First-principles data

Formula  Symmetry  System  Method  Reflectance at 589 nm [%]  Index of refraction at 589 nm  Imaginary refractive index (589 nm)  Index of refraction at 193 nm  Imaginary refractive index (193 nm)
AlIn₂P₃  C2/m  biaxial ε∥ = +0.75%, (001) plane  r²SCAN  49.80  3.999  2.621  1.088  2.443
Al₈Ni₂PtIrCo₄  Fmm2  at the lattice parameters of Ru₄IrPtNi₂Al₈  GGA-PBEsol  45.69  2.495  2.482  1.892  2.361